At the HSE06 level, Ca<sub>2</sub>GeSe<sub>4</sub> (P2<sub>1</sub>/m) shows an average Ca-site bond length (11 nearest neighbors) of 3.380 Å.

At the HSE06 level, Cu<sub>3</sub>As<sub>2</sub>O<sub>8</sub> (P-1) (-0.75% strain applied along the [100] axis) (remark: not the ground state) shows a longest As bond length in the first coordination shell of 1.715 Å and an average transverse strain of 0.253 %.